Calculated properties

We ran r2SCAN on GeSb2Te4 (space group R3m) and found that its effective electron mass mn* in the direction of lowest mass is 0.15 m_0, its heaviest principal electron mass is 0.94 m_0, its electron effective mass for density of states calculations is 1.56 m_0, its splitting between the lowest and next conduction bands at the conduction band minimum is 0.00 eV, its minimum CB to CB+1 separation ΔE_min around the CBM is 0.00 eV and its smallest principal effective mass of holes is 0.12 m_0.